Y8PtSe3S4 [R-3m], neutral Se vacancy, 32-atom cell by HSE06 => N(E) within ~0.4 eV of E$_{F}$ 0.416 states/eV per atom
ordered CuInTe$_{0.5}$Se$_{0.5}$S [P1, #1] by HSE06 => average electron effective mass 0.10 m_e
AgAu$_{3}$Sn [C2/c, #15] by r2SCAN => N(E) within ~0.2 eV of E$_{F}$ 0.259 states/eV per atom
Tl$_{2}$HgGeTe$_{4}$ [I$\bar{4}$2m, #121] by HISS => computed energy band gap 0.89 eV
TiPd4Au3 [C2/m], Ni substituting for Au (next to 4 Au and 8 Pd), 1 in 12 by r2SCAN => lattice parameter a 5.684 Å, unit-cell edge length b 5.684 Å, unit cell dimension c 8.247 Å, average bond length at the dopant site (12 nearest neighbors) 2.804 Å, volumetric strain based on volume per atom -1.293 %
TiHf$_{2}$NbO$_{8}$ [Cmmm, #65] by MACE-MPA-0 (machine-learned potential) => Voigt–Reuss–Hill shear modulus 83.12 GPa, E$_{Hill}$ 218.6 GPa, Poisson's ratio (Voigt–Reuss–Hill average) 0.315, longitudinal acoustic velocity (polycrystalline average) 6.585 km s⁻¹, transverse acoustic velocity v$_{T}$ in polycrystalline form 3.421 km s⁻¹, Debye temperature from elastic wave velocities 495.3 K
Sn$_{2}$GeSi [Pm, #6], neutral point defect $\mathrm{Sn_{i}}$, vs. pure elements, 24 atoms/cell by LDA (remark: doubtful: it includes the strain energy of another functional's geometry) => ΔE$_{f}$ 2.15 eV
Y$_{5}$InGa$_{2}$ [Fmmm, #69], point defect $\mathrm{Tl_{In}}$, 1/4 substitution by HSE06 => N(E) within ~0.4 eV of E$_{F}$ 0.631 states/eV per atom
ZrCo$_{4}$Cu [F$\bar{4}$3m, #216], point defect $\mathrm{Au_{Cu}}$, 1/4 substitution by r2SCAN => N(E) within ~0.4 eV of E$_{F}$ 0.928 states/eV per atom, spin polarisation of the electronic states near the Fermi level -56.55 %, net spin magnetisation per cell 22.98 Bohr magnetons, largest atomic spin magnetic moment 1.723 Bohr magnetons
ZnSbN [Cm] by HSE06+D3(BJ) (remark: doubtful: the average over energy may be far from the value at the Fermi level itself, and can even change the other way) => N(E) within ~0.4 eV of E$_{F}$ 0.161 states/eV per atom
Y$_{3}$AuAl$_{3}$Si$_{2}$ [P31m, #157] by r2SCAN+SOC => N(E) within ~0.4 eV of E$_{F}$ 0.423 states/eV per atom
Ru$_{5}$CoAl$_{6}$ [P4/mmm, #123], neutral point defect $\mathrm{Vac_{Ru}}$ (site 1 of 3), vs. pure elements, 24 atoms/cell by HSE06 (remark: doubtful: it includes the strain energy of another functional's geometry) => ΔE$_{f}$ 1.56 eV
ThPtIn [P-62m], neutral Th-on-In antisite, 27-atom cell, from the pure elements by HSE06 (remark: doubtful: it includes the strain energy of another functional's geometry) => ΔE$_{f}$ 1.61 eV
Hf$_{2}$ZnSi [P2$_{1}$/m, #11] by r2SCAN => computed energy band gap 0.00 eV
KTlI$_{2}$ [R$\bar{3}$m, #166] by HSE06 => average volume per atom 45.4 Å^3/atom
Ta$_{2}$Nb$_{2}$As$_{5}$P$_{3}$ [Cm, #8], neutral point defect $\mathrm{Vac_{As}}$ (next to 2 Nb, 3 P and 1 Ta), vs. pure elements, 36 atoms/cell by PET-MAD-S 1.6 (machine-learned potential) => ΔE$_{f}$ 2.38 eV
(100)-oriented Mg$_{3}$ZnGa$_{4}$ surface [Immm, #71], d$_{slab}$ = 7.5 Å by r2SCAN (remark: doubtful) => N(E) within ~0.2 eV of E$_{F}$ 0.348 states/eV per atom
Ti5Pt3 [P63/mcm], neutral Pt-on-Ti antisite (15-fold site), 32-atom cell, Ti-rich by HSE06 (remark: doubtful: it includes the strain energy of another functional's geometry) => ΔE$_{f}$ 2.50 eV
Co$_{2}$GeSi [R3, #146], neutral point defect $\mathrm{Vac_{Ge}}$ (site 2 of 2), vs. pure elements, 32 atoms/cell by PBEsol (remark: doubtful) => ΔE$_{f}$ 1.96 eV
MnPd$_{10}$ [C2/m, #12] by r2SCAN => shortest nearest-neighbor distance 2.729 Å
Fr$_{2}$WF$_{6}$ [Fm$\bar{3}$m, #225], neutral point defect $\mathrm{Vac_{Fr}}$, vs. pure elements, 36 atoms/cell by TM (remark: doubtful: it includes the strain energy of another functional's geometry) => ΔE$_{f}$ 1.99 eV
CaLaPTe [R3m, #160] by r2SCAN => average electron effective mass 0.40 m_e
MgZr$_{2}$In [I4/mmm, #139], neutral point defect $\mathrm{H_{i}}$, periodic cell with 32 atoms by PBEsol => N(E) within ~0.4 eV of E$_{F}$ 0.831 states/eV per atom
Hf2ZrSiC4 [P3m1], In substituting for Si, 1 in 4 by PBEsol (remark: doubtful) => energy of substitution 1.61 eV
SrRh$_{2}$As$_{2}$ [P2$_{1}$/c, #14] by r2SCAN => N(E) within ~0.4 eV of E$_{F}$ 0.392 states/eV per atom
(100)-oriented Cd$_{2}$ZnSeTe$_{2}$ surface [Cmc2$_{1}$, #36], d$_{slab}$ = 13.2 Å by LDA => IP 5.52 eV
F6 Ra1 Sn1(11-20) slab [R-3], thickness t = 3.8 Å by HISS+SOC => computed smallest direct gap 8.825 eV
Cd$_{8}$SSe$_{2}$Te$_{5}$ [Pmm2, #25] by r2SCAN => lattice parameter a 4.511 Å, unit-cell edge length b 18.06 Å, unit cell dimension c 6.335 Å
SrH2S2 [P-3m1], sheet, 4 layers by r2SCAN+D3(BJ) => computed energy band gap 3.95 eV
Zr$_{3}$CoGe$_{2}$ [Pnma, #62] by PBEsol => Debye temperature from elastic wave velocities 387.3 K
(111)-oriented PdIn$_{2}$ surface [Fm$\bar{3}$m, #225], d$_{slab}$ = 18.3 Å by r2SCAN+D3(BJ) => surface energy per unit area 1.07 J/m²
Sr2Cu2CoO2S2 [I4/mmm] by HSE06 (remark: doubtful) => computed energy band gap 0.60 eV